DFT results

Compound	Case	Method	Remark	Result
amorphous In-Ga oxide (In:Ga = 3:1)	O atom (bonded to 3 In and 1 Ga; 3.99 Å from the defect) at interstitial H (charge +1; as a hydroxyl; nearest metals Ga at 2.2 Å, In at 2.6 Å, In at 2.6 Å, In at 2.7 Å and In at 2.7 Å)	DFT-r2SCAN	such values missed their lab check; a learned potential made the glass	quadrupole coupling C_Q of ¹⁷O 2.61 MHz; field-gradient asymmetry η 0.48
amorphous Ga-Zn-O with Ga:Zn = 5:1	O atom (bonded to 2 Ga and 1 Zn; 2.59 Å from the defect) at an O vacancy with one H 2.1 Å away (charge -1; as H on metal; the missing O was bonded to 3 Ga; the metals nearest to the vacant site are Ga at 1.5 Å, Ga at 1.7 Å, Ga at 2.5 Å, Ga at 3.5 Å and Zn at 3.5 Å)	LAK on r²SCAN geometries	such values missed their lab check; a learned potential made the glass; metals trap two of the electrons	quadrupole coupling C_Q of ¹⁷O 4.69 MHz
amorphous In-Ga-O with In:Ga = 1:2	O atom (bonded to 1 In and 2 Ga at 1.83 to 2.12 Å), sample 6, generated by quenching, no defect introduced	DFT-r2SCAN	such values missed their lab check; a learned potential made the glass	quadrupole coupling C_Q of ¹⁷O 4.74 MHz; field-gradient asymmetry η 0.60
amorphous In-Ga-O with In:Ga = 1:5	O atom (neighbours Ga at 1.85 Å (which has 4 O), Ga at 1.91 Å (5 O), In at 2.10 Å (5 O); 3.71 Å from the defect) at an O vacancy holding one H (charge -1; as H on metal; the missing O was bonded to 1 In and 2 Ga; nearest metals Ga at 1.7 Å, In at 1.8 Å, Ga at 2.2 Å, Ga at 3.2 Å and Ga at 3.3 Å)	DFT-r2SCAN	such values missed their lab check; a learned potential made the glass; metals trap two of the electrons, and in HSE06 such forms are almost never as stable as charge +1; the sign means little, as η is near 1	quadrupole coupling C_Q of ¹⁷O -3.50 MHz; field-gradient asymmetry η 0.99
a-InGaZnO (In:Ga:Zn = 1:2:1)	O atom (bonded to 1 In and 2 Ga; 3.43 Å from the defect) at an O vacancy holding one H (charge -1; as H on metal; the missing O was bonded to 1 In and 2 Ga; nearest metals Ga at 1.7 Å, Ga at 2.1 Å, Ga at 2.5 Å, In at 3.2 Å and In at 3.4 Å)	HSE06 on r²SCAN geometries	such values missed their lab check; a learned potential made the glass; metals trap two of the electrons, and in HSE06 such forms are almost never as stable as charge +1; includes a lasting rearrangement of the glass	quadrupole coupling C_Q of ¹⁷O 5.81 MHz
a-InGaZnO (In:Ga:Zn = 2:3:1)	O atom (bonded to 2 In, 1 Ga and 1 Zn; to 1 In, 2 Ga and 1 Zn without the defect; 1.94 Å from the defect) at an O vacancy (charge +2; the missing O was bonded to 2 In and 1 Ga; nearest metals In at 1.7 Å, Ga at 2.1 Å, In at 2.5 Å, Ga at 2.8 Å and Zn at 3.0 Å)	HSE06 on r²SCAN geometries	such values missed their lab check; a learned potential made the glass; includes a lasting rearrangement of the glass	quadrupole coupling C_Q of ¹⁷O 4.05 MHz
amorphous Ga2O3	O atom (bonded to 3 Ga at 1.85 to 1.95 Å) (the 3rd highest in coupling of 3 such), defect-free, quenched sample 6	DFT-r2SCAN	such values missed their lab check; a learned potential made the glass	quadrupole coupling C_Q of ¹⁷O 2.26 MHz; field-gradient asymmetry η 0.39
amorphous In-Ga-O with In:Ga = 2:1	O atom (bonded to 1 In and 2 Ga; 3.36 Å from the defect) at interstitial H (charge +1; as a hydroxyl; nearest metals In at 2.4 Å, In at 2.4 Å, In at 2.7 Å, Ga at 2.7 Å and Ga at 2.9 Å)	DFT-r2SCAN	such values missed their lab check; a learned potential made the glass	quadrupole coupling C_Q of ¹⁷O 5.51 MHz; field-gradient asymmetry η 0.34
amorphous InGaZnO4	O atom (neighbours In at 2.07 Å (which has 5 O), Zn at 2.08 Å (4 O), In at 2.12 Å (5 O); 2.0 Å from the defect) at an O vacancy with one H 3.5 Å away (charge -1; as H on metal; the missing O was bonded to 3 In and 1 Zn; the metals nearest to the vacant site are Zn at 1.5 Å, Zn at 1.7 Å, Zn at 1.8 Å, Zn at 2.4 Å and Zn at 3.2 Å)	DFT-r2SCAN	such values missed their lab check; a learned potential made the glass; metals trap two of the electrons, and in HSE06 such forms are almost never as stable as charge +1; includes a lasting rearrangement of the glass; the sign means little, as η is near 1	quadrupole coupling C_Q of ¹⁷O -2.29 MHz; field-gradient asymmetry η 0.91
a-InGaZnO (In:Ga:Zn = 1:3:2)	O atom (of a hydroxyl; neighbours Ga at 1.91 Å (which has 5 O), Zn at 2.07 Å (5 O); H at 0.971 Å; 0.97 Å from the defect) at interstitial H (charge +1; as a hydroxyl; nearest metals Ga at 2.3 Å, Ga at 2.4 Å, Zn at 2.5 Å, Zn at 2.9 Å and Ga at 3.1 Å)	HSE06 on r²SCAN geometries	such values missed their lab check; a learned potential made the glass; includes a lasting rearrangement of the glass	quadrupole coupling C_Q of ¹⁷O -6.48 MHz; field-gradient asymmetry η 0.78
amorphous Ga-Zn-O with Ga:Zn = 2:1	O atom (bonded to 2 Ga and 1 Zn at 1.82 to 1.94 Å) (the higher in coupling of 2 such), sample 3, generated by quenching, no defect introduced	HSE06 on r²SCAN geometries	such values missed their lab check; a learned potential made the glass	quadrupole coupling C_Q of ¹⁷O 5.97 MHz
a-InGaZnO (In:Ga:Zn = 2:1:3)	O atom (bonded to 1 In, 1 Ga and 2 Zn; 2.76 Å from the defect) at an O vacancy holding one H (charge +1; as H on metal; the missing O was bonded to 2 In, 1 Ga and 1 Zn; nearest metals Ga at 1.7 Å, In at 2.2 Å, In at 2.5 Å, Zn at 2.5 Å and Ga at 3.2 Å)	LAK on r²SCAN geometries	such values missed their lab check; a learned potential made the glass	quadrupole coupling C_Q of ¹⁷O 2.42 MHz
amorphous Ga-Zn oxide (Ga:Zn = 1:1)	O atom (bonded to 2 Ga and 1 Zn; 3.23 Å from the defect) at interstitial H (charge -1; as a hydroxyl; nearest metals Zn at 2.5 Å, Ga at 2.6 Å, Ga at 2.6 Å, Zn at 2.7 Å and Zn at 2.9 Å)	DFT-r2SCAN	such values missed their lab check; a learned potential made the glass; metals trap two of the electrons	quadrupole coupling C_Q of ¹⁷O 4.12 MHz; field-gradient asymmetry η 0.55
amorphous In-Zn-O with In:Zn = 2:1	O atom (bonded to 2 In and 2 Zn; 4.00 Å from the defect) at interstitial H (charge -1; as a hydroxyl; nearest metals In at 2.6 Å, In at 2.8 Å, In at 2.8 Å, In at 2.8 Å and In at 3.2 Å)	DFT-r2SCAN	such values missed their lab check; a learned potential made the glass; it may ionize in a larger cell; metals trap two of the electrons, and in HSE06 such forms are almost never as stable as charge +1; includes a lasting rearrangement of the glass	quadrupole coupling C_Q of ¹⁷O 4.93 MHz; field-gradient asymmetry η 0.48
amorphous In-Ga-O with In:Ga = 1:1	O atom (bonded to 2 In and 1 Ga; 2.85 Å from the defect) at interstitial H (charge -1; as a hydroxyl; nearest metals Ga at 2.3 Å, Ga at 2.5 Å, In at 2.6 Å, Ga at 2.6 Å and In at 2.9 Å)	DFT-r2SCAN	such values missed their lab check; a learned potential made the glass; metals trap two of the electrons, and in HSE06 such forms are almost never as stable as charge +1; includes a lasting rearrangement of the glass	quadrupole coupling C_Q of ¹⁷O 4.85 MHz; field-gradient asymmetry η 0.59
a-InGaZnO (In:Ga:Zn = 4:1:1)	O atom (bonded to 1 In, 1 Ga and 1 Zn; to 2 In and 1 Ga without the defect; 1.99 Å from the defect) at an O vacancy (charge +2; the missing O was bonded to 2 In, 1 Ga and 1 Zn; nearest metals Zn at 2.2 Å, Ga at 2.3 Å, In at 2.5 Å, In at 2.5 Å and Ga at 3.2 Å)	LAK on r²SCAN geometries	such values missed their lab check; a learned potential made the glass; includes a lasting rearrangement of the glass; the sign means little, as η is near 1	quadrupole coupling C_Q of ¹⁷O -4.69 MHz
a-InGaZnO (In:Ga:Zn = 3:2:1)	O atom (bonded to 1 In, 2 Ga and 1 Zn at 1.93 to 2.16 Å), sample 8, generated by quenching, no defect introduced	DFT-r2SCAN	such values missed their lab check; a learned potential made the glass	quadrupole coupling C_Q of ¹⁷O 1.04 MHz; field-gradient asymmetry η 0.67
amorphous Ga-Zn-O with Ga:Zn = 1:5	O atom (bonded to 1 Ga and 3 Zn; 3.17 Å from the defect) at an O vacancy holding one H (charge +1; as H on metal; the missing O was bonded to 1 Ga and 3 Zn; nearest metals Ga at 1.7 Å, Zn at 2.0 Å, Zn at 2.3 Å, Zn at 2.4 Å and Zn at 3.4 Å)	DFT-r2SCAN	such values missed their lab check; a learned potential made the glass	quadrupole coupling C_Q of ¹⁷O 3.01 MHz; field-gradient asymmetry η 0.12
a-InGaZnO (In:Ga:Zn = 1:4:1)	O atom (bonded to 1 In and 2 Ga; 2.99 Å from the defect) at interstitial H (charge -1; as a hydroxyl; nearest metals Ga at 2.5 Å, Ga at 2.5 Å, Ga at 2.7 Å, Ga at 2.9 Å and Zn at 2.9 Å)	DFT-r2SCAN	such values missed their lab check; a learned potential made the glass; metals trap two of the electrons, and in HSE06 such forms are almost never as stable as charge +1; includes a lasting rearrangement of the glass	quadrupole coupling C_Q of ¹⁷O 4.28 MHz; field-gradient asymmetry η 0.52
amorphous In-Ga-Zn oxide (In:Ga:Zn = 10:1:1)	O atom (bonded to 2 In and 1 Zn; 3.07 Å from the defect) at interstitial H (charge -1; as H on metal; nearest metals In at 1.9 Å, In at 2.2 Å, Ga at 2.9 Å, Zn at 2.9 Å and In at 3.1 Å)	LAK on r²SCAN geometries	such values missed their lab check; a learned potential made the glass; usually not the lowest form at this charge	quadrupole coupling C_Q of ¹⁷O 3.95 MHz
amorphous Ga-Zn oxide (Ga:Zn = 1:2)	O atom (bonded to 1 Ga and 3 Zn; 3.24 Å from the defect) at an O vacancy (charge 0; the missing O was bonded to 2 Ga and 2 Zn; nearest metals Ga at 1.5 Å, Zn at 1.5 Å, Ga at 1.9 Å, Zn at 2.9 Å and Ga at 3.5 Å)	LAK on r²SCAN geometries	such values missed their lab check; a learned potential made the glass	quadrupole coupling C_Q of ¹⁷O 2.62 MHz
amorphous In-Zn-O with In:Zn = 1:5	O atom (bonded to 4 Zn; 3.04 Å from the defect) at interstitial H (charge -1; as a hydroxyl; nearest metals Zn at 2.2 Å, Zn at 2.3 Å, Zn at 2.4 Å, Zn at 2.4 Å and Zn at 2.5 Å)	DFT-r2SCAN	such values missed their lab check; a learned potential made the glass; metals trap two of the electrons, and in HSE06 such forms are almost never as stable as charge +1; includes a lasting rearrangement of the glass	quadrupole coupling C_Q of ¹⁷O 1.89 MHz; field-gradient asymmetry η 0.61
amorphous In-Zn-O with In:Zn = 5:1	O atom (bonded to 3 In; 3.73 Å from the defect) at interstitial H (charge -1; as H on metal; nearest metals Zn at 1.7 Å, In at 2.0 Å, Zn at 2.5 Å, Zn at 3.2 Å and In at 3.3 Å)	DFT-r2SCAN	such values missed their lab check; a learned potential made the glass; usually not the lowest form at this charge	quadrupole coupling C_Q of ¹⁷O 3.98 MHz; field-gradient asymmetry η 0.53
a-InGaZnO (In:Ga:Zn = 3:1:1)	O atom (bonded to 2 In and 1 Ga; 3.65 Å from the defect) at an O vacancy (charge 0; the missing O was bonded to 2 In and 1 Ga; nearest metals In at 1.6 Å, Ga at 1.7 Å, In at 2.2 Å, In at 3.1 Å and Zn at 3.5 Å)	LAK on r²SCAN geometries	such values missed their lab check; a learned potential made the glass	quadrupole coupling C_Q of ¹⁷O 3.29 MHz